Computed values

| crystal | space group | functional | average formation energy E_f for a vacancy set [eV] |
|---|---|---|---|
| CuScGe | No. 189 | r²SCAN | 1.69 |
| BiNi3La3 | No. 176 | r2SCAN+rVV10 | 1.84 |
| Al3PdHf2 | No. 194 | r²SCAN | 2.21 |
| OsV6Si | No. 200 | r²SCAN | 3.05 |
| Ga4CoSc | No. 63 | r²SCAN | 0.64 |
| L12 Ni3Fe | - | r²SCAN | 1.64 |
| IrFe | No. 187 | r²SCAN | 1.46 |
| SnIrU | No. 189 | r²SCAN | 1.63 |
| Al2Co | No. 225 | r²SCAN | 1.61 |
| Ga2Fe3Tc | No. 65 | r²SCAN | 1.35 |
| CoFe4Si | No. 156 | r²SCAN | 1.26 |
| CaAl5 | Cmcm | r²SCAN | 0.59 |
| Ni5Fe3 | No. 139 | r²SCAN | 1.68 |
| Cr3MnAl2 | P4mm | r²SCAN | 1.03 |
| ThCr2Si2-type Ir2YSi2 | - | r²SCAN | 1.96 |
| Al2Fe3Nb | No. 12 | r²SCAN | 1.02 |
| NiLaSi2 | No. 63 | r²SCAN | 1.77 |
| BiCu2Tb5 | No. 140 | r²SCAN | 1.26 |
| Fe8Mn | No. 148 | r²SCAN | 1.70 |
| La3ScAl8 | R3m | r²SCAN | 1.32 |
| Ir3Zr5 | No. 178 | r²SCAN | 1.97 |
| GaAuAg3 | No. 62 | r²SCAN | 0.49 |
| BaPt2Sn2 | C2/m | r²SCAN | 1.04 |
| Ni4Co4Fe | No. 139 | r²SCAN | 1.71 |